Calculated properties

r²SCAN run on cubic inverse perovskite Ca3GeO finished: formation energy = -1.74 eV atom⁻¹
r²SCAN run on Ca4Ga2PaTaO12 [P-1] finished: formation energy = -3.10 eV atom⁻¹
r²SCAN run on Ni4Pt7 [P-1], (10-1) surface finished: specific surface energy = 1.85 J/m^2
r²SCAN run on LiBiO3 [Pnna] finished: r2SCAN-calculated ε_inf = 4.79
r²SCAN run on Ga2S3 [I4cm] finished: calculated lowest direct bandgap = 2.61 eV; vs measured: Ga2S3 (Cc): band gap 2.8 eV
r²SCAN run on MgMo2Si2 [P4/mbm] finished: formation energy = -0.35 eV atom⁻¹
r²SCAN run on Nb3Ag [P4/nmm] finished: cell volume per atom = 17.9 Å³ per atom
HSE run on ThNpO4 [Fd-3m] finished: calculated electronic band gap = 3.17 eV